NiAu2Sn2 (space group I41/amd) was studied in DFT (r2SCAN), where its mean Bader charge (Ni) equals -0.17 e, its mean Bader charge (Au) equals -0.58 e and its mean Bader charge (Sn) equals 0.66 e. Within DFT (r2SCAN), Ti2RuIn (space group P4/mmm) is found to have a mean Bader charge (Ti) of 1.21 e, a mean Bader charge (Ru) of -1.63 e and a mean Bader charge (In) of -0.78 e. CoCrO4 (space group Cmcm) was studied in r²SCAN+U, where its mean Bader charge (Co) equals 1.52 e, its mean Bader charge (Cr) equals 2.20 e and its mean Bader charge (O) equals -0.93 e. Within r²SCAN+U, orthorhombic sodium cerium titanium oxide (NaCeTi2O6) (space group Pmn21) is found to have a mean Bader charge (Na) of 0.89 e, a mean Bader charge (Ce) of 2.17 e, a mean Bader charge (Ti) of 2.38 e and a mean Bader charge (O) of -1.30 e. tetragonal scandium manganese silicide (Sc2MnSi2) (space group P4/mbm) was studied in DFT (r2SCAN), where its mean Bader charge (Sc) equals 1.49 e, its mean Bader charge (Mn) equals -0.06 e and its mean Bader charge (Si) equals -1.46 e. monoclinic thallium bismuth scandium selenide (Tl3BiSc2Se6) (space group C2/m) was studied in r²SCAN+rVV10, where its mean Bader charge (Tl) equals 0.57 e, its mean Bader charge (Bi) equals 1.17 e, its mean Bader charge (Sc) equals 1.80 e and its mean Bader charge (Se) equals -1.08 e. Sr4PbO6 (space group R-3c) was studied in DFT (r2SCAN), where its mean Bader charge (Sr) equals 1.58 e, its mean Bader charge (Pb) equals 1.94 e and its mean Bader charge (O) equals -1.38 e. cubic calcium copper platinum oxide (CaCu3Pt4O12) (space group Im-3) was studied in DFT (r2SCAN), where its mean Bader charge (Ca) equals 1.64 e, its mean Bader charge (Cu) equals 1.22 e, its mean Bader charge (Pt) equals 1.64 e and its mean Bader charge (O) equals -0.99 e. hexagonal Sr5(O2)(PO4)3 (space group P63/m) was studied in DFT (r2SCAN), where its mean Bader charge (Sr) equals 1.68 e, its mean Bader charge (P) equals 3.86 e and its mean Bader charge (O) equals -1.43 e. Within DFT (r2SCAN), CaPd2As (space group Pnma) is found to have a mean Bader charge (Ca) of 1.41 e, a mean Bader charge (Pd) of -0.48 e and a mean Bader charge (As) of -0.44 e. Within DFT (r2SCAN), rhombohedral magnesium nickel boride (Mg3Ni7B2) (space group R-3m) is found to have a mean Bader charge (Mg) of 1.60 e, a mean Bader charge (Ni) of -0.61 e and a mean Bader charge (B) of -0.26 e. ScCuBi2 (space group P4/nmm) was studied in DFT (r2SCAN), where its mean Bader charge (Sc) equals 1.50 e, its mean Bader charge (Cu) equals -0.26 e and its mean Bader charge (Bi) equals -0.62 e.